Calculated properties

Rb3CuI2 (Immm, no. 71), (001) in-plane biaxial strain of +0.5% | DFT-HSE06 | calculated direct gap E_g,dir 2.730 eV | strain energy per atom 0.122 meV atom⁻¹ | mean in-plane stress σ_∥ (positive = tensile) 0.077 GPa
Mg2SSe (I-42d, no. 122) | HSEsol | calculated direct gap E_g,dir 3.821 eV
CaRuO4 (I41/a, no. 88), (001) in-plane biaxial strain of -0.5% | DFT-HSE06 | calculated direct gap E_g,dir 2.197 eV | maximum spin magnetic moment on a single atom 0.949 μB | strain energy per atom 0.338 meV atom⁻¹ | mean in-plane stress σ_∥ (positive = tensile) -0.824 GPa
Al4As3Bi (P-43m, no. 215), in the unit cell of Ga4As3Bi | DFT-r2SCAN | calculated direct gap E_g,dir 0.726 eV
Mg2BN2Br (C2/c), at 4 GPa | DFT-HSE06 | calculated direct gap E_g,dir 5.274 eV
Ga4BP5 (R3m) | evGW0@PBEsol | calculated direct gap E_g,dir 1.535 eV
InGa2N3 (P3m1, no. 156), (0001) in-plane biaxial strain of +2.4% | MN15-L | calculated direct gap E_g,dir 0.617 eV
BaCa2S3 (Immm, no. 71) | vdW-DF-cx | calculated direct gap E_g,dir 2.039 eV
Mg2Cd3STe4 (R3m) | rev-vdW-DF2 | calculated direct gap E_g,dir 0.609 eV
Na2LiTlI4 (Cmmm, no. 65), (010) in-plane biaxial strain of -0.5% | DFT-HSE06 | calculated direct gap E_g,dir 4.042 eV
Zn2SCl2 (P-3m1, no. 164) | PBE0 | calculated direct gap E_g,dir 3.933 eV
In2Al3PAs4 (I-4m2, no. 119), under 4 GPa pressure | CAM-B3LYP | calculated direct gap E_g,dir 4.598 eV